Computed values

According to r2SCAN+rVV10, the etch step (*NH)(*O)2SiF + HF(g) + NH3(g) → (*NH)(*O)SiF2 + *OH + NH3(g) (HF breaking the Si-O back bond, with NH3 as the proton's relay; NH in place of one of the site's O neighbours) on hydroxylated α-cristobalite SiO2(101) (4.9 OH/nm², single silanols) (1.63 nm² supercell) (remark: this method missed its lab check on barriers; a barrierless path may exist; the saddle may be that of another motion) has a transition-state energy (relative to the separated reactants) of -0.43 eV and a reverse barrier (from an intermediate) of 0.15 eV.
At the rev-vdW-DF2 on r2SCAN+rVV10 geometries level, the reaction Si-O + NH3 → Si-NH2 + H-O of one molecule with one Si-O bond in P-doped amorphous SiO2 (PSG) with eight Si atoms for every P atom (simulation cell Si32P4O74) (single typical site: bond length 1.62 Å, Si under attack with 4 O neighbors, departing O with 2 Si neighbors and a bond angle of 131°) (remark: barely checked against measurements; the glass is a bond-switching model; probably about 0.2 eV too low, to judge by coupled cluster on molecules) shows a transition-state energy (relative to the free gas and the empty glass) of 1.55 eV and an activation barrier (from the molecule's lowest state beside the bond) of 1.68 eV.
At the rev-vdW-DF2//r2SCAN+rVV10 level, the reaction HfCp(NMe2)3 → Hf(NMe2)3* + C5H5* (HfCp(NMe2)3 = (cyclopentadienyl)tris(dimethylamido)hafnium) on clean Co(0001) (0.84 nm² surface unit cell) (remark: r2SCAN+rVV10 missed its lab check on barriers; from a constrained structure, not a true saddle) shows a transition-state energy (relative to the separated reactants) of -0.92 eV.
According to r2SCAN+rVV10, the reaction Ta-O + NH3 → Ta-NH2 + H-O of one molecule with one Ta-O bond in glassy Ta2O5 (one typical bond, r = 2.13 Å, θ(Ta–O–Ta) = 98°/147° to it, nearest neighbors of attacked Ta: 6 O, of leaving O: 3 Ta) (remark: barely checked against measurements; a learned potential made the glass; probably about 0.2 eV too low, to judge by coupled cluster on molecules; the search is unsure in glasses with a metal; the attacked bond doesn't fully break) has a transition-state energy (relative to the free gas and the empty glass) of 1.57 eV and an activation barrier (from the molecule's lowest state beside the bond) of 1.44 eV.
According to r2SCAN on r2SCAN+rVV10 geometries, the reaction Si-H + H2O → Si-OH + H2 of one molecule with one Si-H bond in a-SiCN:H (39 at.% H, Si36N22C28H54) (mean of representative bonds, n = 3) (remark: barely checked against measurements; the glass is a bond-switching model; probably about 0.2 eV too low, to judge by coupled cluster on molecules) has a transition-state energy (relative to the free gas and the empty glass) of 1.63 eV and an activation barrier (from the molecule's lowest state beside the bond) of 1.95 eV.
According to ωB97M-V//r2SCAN+rVV10, the reaction [C6H6N]* + Ru(tmm)(CO)3 → [C6H6N]Ru(tmm)(CO)2* + CO (Ru(tmm)(CO)3 = tricarbonyl(trimethylenemethane)ruthenium) at a full inhibitor layer of aniline (bound by aniline + OH* → C6H6N* + H2O; 4.2 per nm²), less one molecule per cell, on amorphous HfO2 with 6.7 OH per nm² (1.19 nm² cell) (remark: not checked against measurements; from a constrained structure, not a true saddle; one patch of a glass that a learned potential made) has a transition-state energy (relative to the separated reactants) of 1.70 eV and an activation barrier (from the adsorbed state) of 2.39 eV.
At the HSE06-D3(BJ)//r2SCAN+rVV10 level, the reaction [C2H3O2]* + Hf(MeCp)2Me2 → Me* + [C2H3O2]Hf(MeCp)2Me (Hf(MeCp)2Me2 = dimethylbis(methylcyclopentadienyl)hafnium) at a full inhibitor layer of acetic acid (bound by AcOH + NH2* → C2H3O2* + NH3; 4.3 per nm²) on a-Si3N4 slab terminated by NH2 (4.3 nm⁻²) and NH (4.3 nm⁻²) (1.16 nm² surface unit cell) (remark: not checked against measurements; an unconfirmed saddle; its edge-sharing tetrahedra may be unusually reactive; one patch of a glass that a learned potential made; the slab has a lower form) shows a transition-state energy (relative to the separated reactants) of 1.60 eV and an activation barrier (from the adsorbed state) of 2.59 eV.
According to optB88-vdW//r2SCAN+rVV10, the reaction Hf(OtBu)4 → C16H35HfO4* + H* (by C-H scission; Hf(OtBu)4 = tetrakis(tert-butoxo)hafnium) at a full inhibitor layer of butanal (bound by butanal → C4H7O* + ½ H2; 4.0 per nm²), less one molecule per cell, on clean W(110) (1.48 nm² surface unit cell) (remark: not checked against measurements) has a transition-state energy (relative to the separated reactants) of -0.30 eV, an activation barrier (from the adsorbed state) of 1.15 eV, a shift of the transition-state energy by the inhibitor (inhibited less uninhibited surface, each at its best site) of 2.06 eV and a reaction energy (from the separated reactants to the adsorbed products) of -1.13 eV.
At the r2SCAN+rVV10 level, the reaction Si-O + H2O → Si-OH + H-O of one molecule with one Si-O bond in glassy La2Si2O7 (single reaction site chosen for low E_product, 1.62 Å bond, first shell of attacked Si: 4 O, of leaving O: 1 Si and 2 La, θ at O = 100° and 145° relative to the bond) (remark: barely checked against measurements; a learned potential made the glass; other bonds change too; probably about 0.2 eV too low, to judge by coupled cluster on molecules; the search is unsure in glasses with a metal; a higher saddle may lie on the way) shows a transition-state energy (relative to the free gas and the empty glass) of 0.56 eV.
According to rev-vdW-DF2//r2SCAN+rVV10, the reaction [C4H9S]* + Mo(CO)6 → [C4H9S]Mo(CO)5* + CO at a full inhibitor layer of butanethiol (bound by BuSH → C4H9S* + ½ H2; 5.9 per nm²), less one molecule per cell, on clean Mo(110) (1.54 nm² surface unit cell) (remark: not checked against measurements; from a constrained structure, not a true saddle) has a transition-state energy (relative to the separated reactants) of 2.23 eV and an activation barrier (from the adsorbed state) of 2.49 eV.
At the r2SCAN+rVV10 level, the reaction MoO2Br2 → MoO2Br* + Br* at a full inhibitor layer of bis(dimethylamino)dimethylsilane (bound by SiMe2(NMe2)2 + H* → SiC4H12N* + C2H7N; 1.8 per nm²), less one molecule per cell, on amorphous Al2O3 with 7.2 OH per nm² (1.11 nm² cell) (remark: not checked against measurements; one patch of a glass that a learned potential made; the slab has a lower form) shows a transition-state energy (relative to the separated reactants) of -0.25 eV, an activation barrier (from the adsorbed state) of 1.31 eV, a shift of the transition-state energy by the inhibitor (inhibited less uninhibited surface, each at its best site) of 0.23 eV and a reaction energy (from the separated reactants to the adsorbed products) of -1.16 eV.
At the r2SCAN+rVV10 level, the reaction Si-H + NH3 → Si-NH2 + H2 of one molecule with one Si-H bond in a-SiCN:H (21 at.% H, Si46N32C26H28) (for cleavage of one typical Si–H bond of length 1.48 Å, Si center bound to 1 H, 1 N and 2 C, departing H bound to 1 Si) (remark: barely checked against measurements; the glass is a bond-switching model; this glass's gap and easiest reactions may be those of defects; probably about 0.2 eV too low, to judge by coupled cluster on molecules) shows a transition-state energy (relative to the free gas and the empty glass) of 1.91 eV and an activation barrier (from the molecule's lowest state beside the bond) of 2.31 eV.